DFT results

We ran r2SCAN on Mg₄Ir₃Zn (I4/mmm, tetragonal) and found that its 5d orbital population per Ir atom (occupied states) is 8.7, its Ir 5d-band center vs. EF (occupied states) is -2.08 eV, its 3d orbital population per Zn atom (occupied states) is 10 and its Zn 3d-band center vs. EF (occupied states) is -7.52 eV.

We ran r2SCAN on InSe2O5F (C2221) and found that its 5s orbital population per In atom (occupied states) is 0.5, its occupied In 5s band centre relative to the VBM is -5.66 eV, its 5p orbital population per In atom (occupied states) is 0.7, its occupied In 5p band centre relative to the VBM is -4.16 eV, its 4p orbital population per Se atom (occupied states) is 2.1 and its occupied Se 4p band centre relative to the VBM is -4.65 eV.